Q: What does r2SCAN+U shifted to the HSE06 gap give for RbMnP2O7 (P2_1/c)?
A: The long-wavelength index of refraction is 1.68, the electronic contribution to the dielectric constant is 2.83, the refractive index at 589 nm is 1.72, the long-wavelength birefringence is 0.138, the 589 nm birefringence is 0.176 and the Abbe number (ν_d) is 22.

Task: estimate the r2SCAN with spin–orbit coupling result for C17H16Cl2N2 (P-1).
Answer: E_g (r2SCAN+SOC) 3.22 eV

Q: What does r2SCAN shifted to the HSE06 gap give for NaBa4Al2B8O18Cl3 (P4_2nm)?
A: The direct optical absorption onset E_onset at 1 μm⁻¹ is 7.04 eV, the calculated onset–gap separation (E_onset − E_gap) is 0.95 eV, the direct optical absorption onset E_onset at 10 μm⁻¹ is 7.64 eV, the absorption coefficient at 589 nm from direct transitions is 0.00 per μm and the ideal PCE at 0.5 μm absorber thickness (direct transitions only) is 0.0 %.

Task: estimate the r2SCAN result for TbCoSi (P4/nmm).
Answer: C11 192 GPa, C12 30.1 GPa, C13 70.5 GPa, C33 125 GPa, C44 49.8 GPa and C66 99.1 GPa

Task: estimate the r2SCAN shifted to the HSE06 gap result for BaTm6Ge7O24 (P2_1/m) (remark: 4f levels left out).
Answer: direct optical absorption onset E_onset at 1 μm⁻¹ 5.74 eV, calculated onset–gap separation (E_onset − E_gap) 0.13 eV, direct optical absorption onset E_onset at 10 μm⁻¹ 6.73 eV, absorption coefficient at 589 nm from direct transitions 0.00 per μm and ideal PCE at 0.5 μm absorber thickness (direct transitions only) 0.0 %

Q: What does r2SCAN give for MgZrAl (P-62m)?
A: The orbital-resolved DOS at E_F for Zr 4d (eV⁻¹ per Zr atom) is 1.30 and the orbital-resolved DOS at E_F for Al 3p (eV⁻¹ per Al atom) is 0.18.

Q: What does r2SCAN+rVV10 give for C13H19NO3 (P2_1)?
A: The C46 is -1.5 GPa.

Q: What does r2SCAN give for RbBa2IO6 (R-3)?
A: The electron band mass is 0.63 mₑ.